At the r2SCAN+rVV10 level, tetragonal La$_{2}$Pd$_{2}$O$_{5}$(100) covered by orthorhombic AuSn$_{4}$(001) shows a minimum interfacial distance of 2.05 angstrom and an interface dipole (ID) of 1.22 eV.
At the r2SCAN+rVV10 level, hexagonal CaIn$_{2}$P$_{2}$(0001) covered by orthorhombic NiSi(001) shows a minimum interfacial distance of 2.54 angstrom and an interface dipole (ID) of -0.29 eV.
According to r2SCAN+rVV10, tetragonal ZnSnAs$_{2}$(100) covered by tetragonal ZnGeAs$_{2}$(100), lattice match 3 has a minimum distance across the interface of 2.41 angstrom.
According to r2SCAN+rVV10, P63/mmc Dy(10-10) on P4/nmm Ba2OTe(001) has a minimum interfacial distance of 3.45 angstrom and an interface dipole (ID) of 1.60 eV.
According to r2SCAN+rVV10, I4/mmm NbGa3(001) on Pnma SrHfO3(010) has a minimum interfacial distance of 2.05 angstrom and an interface dipole (ID) of 1.43 eV.
According to r2SCAN+rVV10, trigonal GeO$_{2}$(10$\bar{1}$0) covered by cubic AuZn(110) has a minimum interfacial distance of 1.94 angstrom.
At the r2SCAN+rVV10 level, monoclinic HfZrO$_{4}$(001) [ferroelectric hafnia (100)] covered by monoclinic NbSe$_{3}$(001) shows a minimum interfacial distance of 2.65 angstrom and an interface dipole (ID) of -0.70 eV.
According to r2SCAN+rVV10, Im-3m Mo(110) on P-31m CaSb2O6(11-20) has a minimum interfacial distance of 2.02 angstrom and an interface dipole (ID) of -0.17 eV.
At the r2SCAN+rVV10 level, orthorhombic Sn$_{2}$S$_{3}$(001) covered by hexagonal WC(10$\bar{1}$1) shows a minimum interfacial distance of 2.33 angstrom and an interface dipole (ID) of -1.02 eV.
At the r2SCAN+rVV10 level, P63/mcm Mn5Ge3(0001) on R-3m Sb2Te2Se(0001) shows a minimum interfacial distance of 2.80 angstrom and an interface dipole (ID) of -0.40 eV.
At the r2SCAN+rVV10 level, cubic LuNiSb(110) covered by hexagonal Zr(10$\bar{1}$1) shows a minimum interfacial distance of 2.53 angstrom and an interface dipole (ID) of 0.22 eV.
At the r2SCAN+rVV10 level, cubic ScNiSb(110) covered by rhombohedral LiPb(01$\bar{1}$2) shows a minimum interfacial distance of 2.70 angstrom and an interface dipole (ID) of -0.11 eV.